First-principles data

At the r²SCAN level, a Ga atom (bonded to 5 O; 3.16 Å from the defect) at an O vacancy (charge 0; the missing O was bonded to 1 In, 1 Ga and 2 Zn; nearest metals Ga at 1.7 Å, Zn at 2.0 Å, In at 2.4 Å, Zn at 2.5 Å and Ga at 3.2 Å) in amorphous mixed oxide of indium, gallium and zinc in the atomic proportions 3:2:1 (remark: such values missed their lab check; a learned potential made the glass; the sign means little, as η is near 1) shows a gallium-71 quadrupolar coupling C_Q of 13.4 MHz and an electric-field-gradient (EFG) asymmetry η of 0.95.

At the PBEsol on r2SCAN+rVV10 geometries level, a shorted capacitor of tetragonal (P4mm) PbTiO3 (001) on SrO-ended SrRuO3(001) and under Al(001) (17 cation planes thick, ending in TiO2, cubic perovskite SrRuO3 and fcc Al strained to fit the film, abrupt single-domain model, polarized away from the top interface, reached by spontaneous reversal from the opposite polarity) (remark: not checked against measurements; an electrode reconstructed; carriers spilled into the film in r2SCAN+rVV10, so barriers and fields reflect a pinned band edge, not the interface) shows an out-of-plane electric field E_z inside the film (negative if antiparallel to P) of 0.0 MV/cm.

According to HSE06 on r2SCAN geometries, a Zn atom (neighbours O at 1.95, 1.95 and 2.02 Å; H at 1.68 Å; nearest metal Zn at 3.02 Å; 1.68 Å from the defect) at an O vacancy holding two H (charge 0; as two H on metals; the missing O was bonded to 2 In and 2 Zn; nearest metals Zn at 1.9 Å, In at 2.2 Å, In at 2.5 Å, Zn at 2.7 Å and Zn at 3.6 Å) in amorphous indium-zinc oxide (1:5 In:Zn) (remark: such values missed their lab check; a learned potential made the glass; the sign means little, as η is near 1) has an electric quadrupole interaction constant C_Q(⁶⁷Zn) of 11.5 MHz and an electric-field-gradient (EFG) asymmetry η of 0.97.

According to r2SCAN on HSE06 geometries, a Wᵢ center in gallium(III) nitride (GaN) (charge +1, spin 1/2, about Cs symmetry, nucleus: Ga with 4 N at 1.93 to 1.95 Å, 4.96 Å from the atom with the most spin, mean of 2 alike) has a C_Q(⁶⁹Ga) of -6.62 MHz and a spin density integrated over the atom's Voronoi cell of 0.002 electrons.